Compound	Symmetry	Case	Method	Remark	Result
CaMg₃	P6₃/mmc, No. 194	(101̄1)-oriented surface, 15.7 Å film	PBEsol	-	electronic DOS in a window of about ±0.2 eV centered on the Fermi energy 0.659 states/eV per atom
Ag₄Cu	-	(0001) thin film, about 11 Å thick ({111} on the underlying cubic axes), with Au for the outermost Ag	PBEsol	-	electronic DOS in a window of about ±0.2 eV centered on the Fermi energy 0.293 states/eV per atom
CaPdBi	-	(100) thin film, about 11 Å thick (on the ordered crystal's own axes), with Zn for the outermost Bi	LDA	-	electronic DOS in a window of about ±0.2 eV centered on the Fermi energy 0.444 states/eV per atom
Sc₂Rh₃Ga	P3̄m1, No. 164	(101̄0)-oriented surface, 11.4 Å film	PBEsol	-	electronic DOS in a window of about ±0.2 eV centered on the Fermi energy 0.458 states/eV per atom
Nb₂IrS₆	C2/m, No. 12	-	rev-vdW-DF2	-	electronic DOS in a window of about ±0.2 eV centered on the Fermi energy 0.168 states/eV per atom
Au₃Ag₂In	Pmmn, No. 59	(100)-oriented surface, 7.2 Å film	r2SCAN	doubtful	electronic DOS in a window of about ±0.2 eV centered on the Fermi energy 0.287 states/eV per atom
MgGa	Cmcm, No. 63	(010)-oriented surface, 9.8 Å film	PBEsol	doubtful	electronic DOS in a window of about ±0.2 eV centered on the Fermi energy 0.403 states/eV per atom
MoCoNi₂Si₅	Imm2, No. 44	(010)-oriented surface, 3.8 Å film	r2SCAN+rVV10	-	electronic DOS in a window of about ±0.2 eV centered on the Fermi energy 0.696 states/eV per atom
HfZrCN	I4̄m2, No. 119	(100)-oriented surface, 11.5 Å film	LDA	doubtful	electronic DOS in a window of about ±0.2 eV centered on the Fermi energy 0.204 states/eV per atom
HfCoSi	Pnma, No. 62	(010)-oriented surface, 5.7 Å film	PBEsol	-	electronic DOS in a window of about ±0.2 eV centered on the Fermi energy 0.649 states/eV per atom
vanadium(IV) oxide (VO₂)	I4/m, No. 87	(100)-oriented surface, 15.0 Å film	SOGGA	-	electronic DOS in a window of about ±0.2 eV centered on the Fermi energy 0.444 states/eV per atom; spin polarisation near the Fermi level 99.39 %; maximum spin magnetic moment on a single atom 1.240 Bohr magnetons
Mn₂Ag₂AlS₆	C2/m, No. 12	(010)-oriented surface, 5.1 Å film	LDA	-	electronic DOS in a window of about ±0.2 eV centered on the Fermi energy 0.466 states/eV per atom; spin polarisation near the Fermi level 12.27 %; maximum spin magnetic moment on a single atom 3.436 Bohr magnetons
ZnInGa	C2/m, No. 12	(001)-oriented surface, 17.9 Å film	PBEsol	-	electronic DOS in a window of about ±0.2 eV centered on the Fermi energy 0.381 states/eV per atom
CaPtZn₃	Cmcm, No. 63	-	SOGGA	-	electronic DOS in a window of about ±0.2 eV centered on the Fermi energy 0.357 states/eV per atom
CrWN2	R3m	(11-20) surface, 8.5 Å film	PBEsol	not the ground state; doubtful	electronic DOS in a window of about ±0.2 eV centered on the Fermi energy 0.568 states/eV per atom; spin polarisation near the Fermi level -2.66 %; maximum spin magnetic moment on a single atom 1.875 Bohr magnetons
TaMoS₄	Pmma, No. 51	two-dimensional structure, 1 layer	HISS+SOC	-	electronic DOS in a window of about ±0.2 eV centered on the Fermi energy 0.248 states/eV per atom
orthorhombic nickel monogermanide	Pnma, No. 62	(110)-oriented surface, 8.7 Å film	optB86b-vdW	-	electronic DOS in a window of about ±0.2 eV centered on the Fermi energy 0.456 states/eV per atom
FePd2Cu	-	(100) film, about 8 Å thick ({110} on the underlying tetragonal axes), with Ni for the outermost Cu	HISS	doubtful: the cells may be in different spin or electronic states, so their differences needn't come from the stated change	electronic DOS in a window of about ±0.2 eV centered on the Fermi energy 0.212 states/eV per atom; spin polarisation near the Fermi level -2.41 %; maximum spin magnetic moment on a single atom 3.615 Bohr magnetons
Ni₃Ge₄	C2/m, No. 12	(001)-oriented surface, 4.7 Å film	r2SCAN	-	electronic DOS in a window of about ±0.2 eV centered on the Fermi energy 0.624 states/eV per atom
ScTiIrNi	F4̄3m, No. 216	-	rMS-RPBEl	-	electronic DOS in a window of about ±0.2 eV centered on the Fermi energy 0.799 states/eV per atom; Fermi velocity averaged over the Fermi surface 3.436 10⁵ m/s
Ta₂RuSi₂	C2/m, No. 12	-	LDA	-	electronic DOS in a window of about ±0.2 eV centered on the Fermi energy 0.413 states/eV per atom
PdAuCuSn₂	-	(112̄0) thin film, about 9 Å thick (on the ordered crystal's own axes)	HSE06	-	electronic DOS in a window of about ±0.2 eV centered on the Fermi energy 0.297 states/eV per atom
Co₂Al₃	I4/mmm, No. 139	(101)-oriented surface, 8.6 Å film	HSE06	-	electronic DOS in a window of about ±0.2 eV centered on the Fermi energy 0.240 states/eV per atom; spin polarisation near the Fermi level 25.26 %; maximum spin magnetic moment on a single atom 1.628 Bohr magnetons
La₂AgCu	Pmn2₁, No. 31	-	BEEF-vdW	-	electronic DOS in a window of about ±0.2 eV centered on the Fermi energy 0.841 states/eV per atom
Hf₂CrSi₂	P4/mbm, No. 127	(100)-oriented surface, 12.8 Å film	HSE06	-	electronic DOS in a window of about ±0.2 eV centered on the Fermi energy 0.370 states/eV per atom; spin polarisation near the Fermi level -19.69 %; maximum spin magnetic moment on a single atom 3.403 Bohr magnetons
AuAg6Zn2	-	(110) film, about 11 Å thick (on the ordered crystal's own axes), with In for the outermost Ag	HISS	-	electronic DOS in a window of about ±0.2 eV centered on the Fermi energy 0.268 states/eV per atom
PdAuSb2	P-3m1	(10-10) surface, 14.7 Å film	r2SCAN+SOC	-	electronic DOS in a window of about ±0.2 eV centered on the Fermi energy 0.457 states/eV per atom
dicalcium cuprate (Ca₂CuO₃)	Immm, No. 71	(100)-oriented surface, 4.8 Å film	PBEsol	-	electronic DOS in a window of about ±0.2 eV centered on the Fermi energy 0.326 states/eV per atom
Pt₂AgZn₂	-	(100) thin film, about 7 Å thick (on the ordered crystal's own axes), with Ni for the outermost Pt	MVS	-	electronic DOS in a window of about ±0.2 eV centered on the Fermi energy 0.404 states/eV per atom
Y₃Sc₇	C2/m, No. 12	(010)-oriented surface, 9.4 Å film	HSE06	-	electronic DOS in a window of about ±0.2 eV centered on the Fermi energy 1.620 states/eV per atom
BaMnN₃	Cmcm, No. 63	(100)-oriented surface, 4.2 Å film	PBEsol	-	electronic DOS in a window of about ±0.2 eV centered on the Fermi energy 0.395 states/eV per atom
YNi₂Ge	P6₃/mmc, No. 194	-	SOGGA	-	electronic DOS in a window of about ±0.2 eV centered on the Fermi energy 0.656 states/eV per atom